DFT results

* amorphous InGaZnO4 of low density (4.75 g/cm³), defect-free, quenched sample 5: r2SCAN ΔSCF (remark: such values missed their lab check; a learned potential made the glass) change in the mean binding-energy difference O 1s less In 3d (relative to crystalline In2O3) 0.17 eV, change in the mean binding-energy difference O 1s less Ga 2p (relative to crystalline β-Ga2O3) -0.15 eV, change in the mean binding-energy difference O 1s less Zn 2p (relative to crystalline ZnO) -0.22 eV